With DFT-PBEsol, we obtain for Rh<sub>5</sub>PtB<sub>6</sub> (R32, no. 155) ((0001)-plane biaxial strain: -0.5%) a cell parameter a of 5.896 Å, a c of 12.05 Å, a mass density of 10.63 g/cm3, a mean nearest-neighbour (NN) spacing of 2.087 Å, a shortest bond length from Rh to its first coordination sphere of 2.177 Å and a longest Rh bond length in the first coordination shell of 2.213 Å.

Calculations on Na<sub>2</sub>FeO<sub>3</sub> (Cmc2<sub>1</sub>, no. 36) ((001)-plane biaxial strain: +1%, cell clamped out of plane) with DFT-PBEsol yield a maximum local spin moment of 2.617 μ_B, a strain energy per atom of 0.931 meV per atom and a mean in-plane stress σ<sub>∥</sub> (positive = tensile) of 1.293 GPa.